Cs3Tl7Bi4 intermetallic [C2/m, #12] | r²SCAN+rVV10 | ρ_calc 8.65 g/cm^3 | formation energy with respect to competing phases 16 meV atom⁻¹ | atomisation energy per atom 2.33 eV/atom | DOS at EF 0.31 per eV per atom
ScPtGa intermetallic [Pnma, #62] | r²SCAN | ρ_calc 9.93 g/cm^3 | formation energy with respect to competing phases -67 meV atom⁻¹ | atomisation energy per atom 5.33 eV/atom | DOS at EF 0.43 per eV per atom
oxyvanite (trivanadium pentoxide) | r²SCAN | ρ_calc 4.78 g/cm^3 | formation energy with respect to competing phases -5 meV atom⁻¹ | atomisation energy per atom 6.20 eV/atom | DOS at EF 0.44 per eV per atom; vs experiment: V3O5 (P2/c): density = 4.73 g/cm³
calcium bismuth oxide (Ca7Bi3O2) [Cmmm, #65] | vdW-DF-cx | ρ_calc 5.38 g/cm^3 | formation energy with respect to competing phases 89 meV atom⁻¹ | DOS at EF 0.33 per eV per atom
N3OZr4 [Cmmm, #65] | optB86b-vdW | ρ_calc 7.31 g/cm^3 | formation energy with respect to competing phases 48 meV atom⁻¹ | DOS at EF 0.36 per eV per atom
MgHgCd2S4 [I-42m] | r²SCAN+rVV10 | ρ_calc 4.90 g/cm^3 | formation energy with respect to competing phases 29 meV atom⁻¹ | atomisation energy per atom 3.04 eV/atom
NaCu3O2 [Ibam] | r²SCAN+U | ρ_calc 5.33 g/cm^3 | formation energy with respect to competing phases 29 meV atom⁻¹
ThCoSn intermetallic [P-62m, #189] | r²SCAN+rVV10 | ρ_calc 10.93 g/cm^3 | formation energy with respect to competing phases -14 meV atom⁻¹ | atomisation energy per atom 5.40 eV/atom | DOS at EF 0.26 per eV per atom
MgZr3C2 [P63/mmc] | r²SCAN | ρ_calc 5.18 g/cm^3 | formation energy with respect to competing phases 21 meV atom⁻¹ | atomisation energy per atom 6.38 eV/atom | DOS at EF 0.46 per eV per atom
scandium hafnium sulfide (Sc2HfS4) [Cmmm, #65] | r²SCAN | ρ_calc 4.77 g/cm^3 | formation energy with respect to competing phases 10 meV atom⁻¹ | atomisation energy per atom 5.80 eV/atom | DOS at EF 0.41 per eV per atom
lead-tin yellow type I [Pbam, #55] | r²SCAN+rVV10 | ρ_calc 8.27 g/cm^3 | atomisation energy per atom 4.59 eV/atom
PaZrTc2 [Fm-3m] | r²SCAN | ρ_calc 11.39 g/cm^3 | formation energy with respect to competing phases 55 meV atom⁻¹ | atomisation energy per atom 6.49 eV/atom | DOS at EF 0.69 per eV per atom